Calculated properties

wurtzite CdSe / DFT (PBE) / directionally averaged hole effective mass (harmonic mean) 0.190 m_0 [lab value: hole mass = 0.6 m_e (density-of-states)]
Ga2 Ru1 Sc4 Zn1 (R-3m, rhombohedral) / PET-OMAD-S (machine-learned potential) / lowest zone-center optical phonon frequency (negative if imaginary) 93.69 1/cm